1. ZrPtSi (001) [Pnma], t$_{film}$ = 3.8 Å: DFT-LDA workfunction 3.53 eV
2. ordered TaAs$_{0.5}$P$_{0.5}$ (010) [Imm2], t$_{film}$ = 6.8 Å: DFT (PBEsol) workfunction 4.78 eV
3. Li4SrN2 [I41/amd], (110) surface, 4.0 Å film: vdW-DF-cx workfunction 2.97 eV
4. TaGa$_2$Al (100) [I$\bar{4}$m2], t$_{film}$ = 5.7 Å: DFT (PBEsol) workfunction 4.57 eV
5. B20 MnSi (001) [P2$_1$3], t$_{film}$ = 6.8 Å: DFT (PBE) workfunction 4.27 eV
6. C49 TiSi2 [Cmcm], (001) surface, 3.6 Å film: r2SCAN meta-GGA workfunction 4.39 eV; vs lab value: TiSi2 (Fddd): work function = 4 eV (approximate mid-value of reported values)
7. Ga$_3$PAsSb (010) [Imm2], t$_{film}$ = 6.1 Å: HSE06 hybrid DFT (remark: doubtful) workfunction 4.75 eV
8. Ta3GeSi5 [C2], (001) surface, 13.3 Å film: DFT (PBEsol) workfunction 4.36 eV
9. MnFeNi (11$\bar{2}$0) [P3m1], t$_{film}$ = 6.1 Å: DFT-LDA (remark: doubtful) workfunction 4.42 eV
10. InCu$_3$O$_2$ (0001) [R$\bar{3}$m], t$_{film}$ = 9.7 Å: DFT (PBEsol) workfunction 4.71 eV
11. NbAs (110) [I4$_1$md], t$_{film}$ = 3.6 Å: DFT (PBEsol) workfunction 4.35 eV
12. NiSi (010) [Pmmn], t$_{film}$ = 16.4 Å: r2SCAN meta-GGA workfunction 4.93 eV; vs lab value: NiSi (Pnma): work function = 4.84 eV